Simulation summary

Within HSE06, a neutral Cd-on-Pb antisite in PbCdSn2Te4 [P2/m] (32-atom cell, from the pure elements) (remark: doubtful: it includes the strain energy of another functional's geometry) is found to have a formation energy E<sub>f</sub> of 0.17 eV.